DFT results

Ba2BiAsO6 (#225)
functional: MACE-MPA-0 (machine-learned potential)
shear modulus (Hill average): 58.37 GPa
Young's modulus (Hill average): 151.9 GPa
Poisson's ratio (Hill average): 0.301
longitudinal speed of sound in a polycrystal: 5.336 km/s
transverse speed of sound in a polycrystal: 2.845 km/s
elastic Debye temperature: 383.1 K

La2TaNbN4O2 (#6)
functional: MACE-MPA-0 (machine-learned potential)
shear modulus (Hill average): 85.20 GPa
Young's modulus (Hill average): 215.9 GPa
Poisson's ratio (Hill average): 0.267
longitudinal speed of sound in a polycrystal: 5.870 km/s
transverse speed of sound in a polycrystal: 3.309 km/s
elastic Debye temperature: 458.6 K